Computed values

Task: estimate the GGA-PBEsol result for a freestanding sheet of Hg$_{6}$TeS$_{3}$Se$_{2}$ (+0.8% biaxial strain in its plane) (remark: doubtful).
Answer: EA 4.92 eV

Task: estimate the HSE result for a freestanding sheet of magnesium chloride (MgCl$_{2}$).
Answer: EA 1.74 eV

Task: estimate the rSCAN result for a sheet of In3GaTe4 (-1.5% uniaxial strain along a shortest lattice vector) (remark: doubtful).
Answer: EA 3.97 eV

Task: estimate the TPSS result for a freestanding sheet of Ge$_{2}$Bi$_{2}$Se$_{5}$ (+0.5% biaxial strain in its plane).
Answer: EA 4.96 eV